Calculated properties

Ba₃Cd₂As₂F₄ (I4/mmm)
functional: HSE06
p-type Fermi surface complexity factor calculated with the HSE06 hybrid functional: 2.8
HSE06 hole effective mass along the lightest direction: 0.36 m₀
HSE06 minimum direct VB1–VB2 splitting near the VBM: 0.19 eV
assured hole complexity factor calculated with the HSE06 hybrid functional: 2.8
assured hole density-of-states effective mass (HSE06): 1.08 m₀

MgV₃O₄ (P-4m2)
functional: r²SCAN
bulk elastic modulus: 184 GPa

MgIn₂GeN₄ (I-42m)
functional: r²SCAN
ΔEf: -0.4 eV/atom

MgS(100) on top of Bi₂TeO₆(010)
functional: r²SCAN+rVV10
work of separation: 1.53 J m-2
shortest distance across the interface: 2.00 angstrom
interface dipole potential step ΔV: -1.61 eV

Pm-3m Pd3Sn(100) on Fm-3m CaS(100), fit 2
functional: r²SCAN+rVV10 with HSE06 band edges
remark: this method failed a lab check: a barrier's change between two metals on one substrate
n-SBH: 1.25 eV
p-SBH: 2.15 eV

Pnma MoO3(100) on F-43m CdS(100)
functional: r²SCAN+rVV10 with HSE06 band edges
valence band offset Ev(MoO₃) − Ev(CdS): -1.89 eV
conduction band offset Ec(MoO₃) − Ec(CdS): -0.796 eV

PrMg(100) on top of SrO(100)
functional: r²SCAN+rVV10
shortest distance across the interface: 2.06 angstrom
interface dipole potential step ΔV: 2.60 eV

Fm-3m CaS(100) on Fdd2 Au2O3(010), fit 2
functional: r²SCAN+rVV10 with HSE06 band edges
valence band offset Ev(CaS) − Ev(Au₂O₃): 0.417 eV
conduction band offset Ec(CaS) − Ec(Au₂O₃): 1.31 eV

GaP₁₋ₓSbₓ (x = 0.6875)–InₓAl₁₋ₓP (x = 0.0625) heterointerface (substrate: In₀.₀₈₁Ga₀.₉₁₉As(001))
functional: HSE06 + SOC
conduction band offset Ec(In₀.₀₆₂₅Al₀.₉₃₇₅P) − Ec(GaP₀.₃₁₂₅Sb₀.₆₈₇₅): -0.510 eV
valence band offset Ev(GaP₀.₃₁₂₅Sb₀.₆₈₇₅) − Ev(In₀.₀₆₂₅Al₀.₉₃₇₅P): 1.54 eV
computed Eg(GaP₀.₃₁₂₅Sb₀.₆₈₇₅): 0.816 eV
computed Eg(In₀.₀₆₂₅Al₀.₉₃₇₅P): 1.85 eV

MgO(100) on top of BaZrO₃(100)
functional: r²SCAN+rVV10
work of separation: 2.09 J m-2
shortest distance across the interface: 2.18 angstrom
interface dipole potential step ΔV: 0.140 eV

RuO₂(110) on top of NiB(010)
functional: r²SCAN+rVV10
work of separation: 1.77 J m-2
shortest distance across the interface: 1.41 angstrom
contact potential difference Φ(RuO₂) − Φ(NiB): 0.335 eV

Ni₃InSn(0001) surface (R-3m), no spin
functional: r²SCAN
work function: 4.4 eV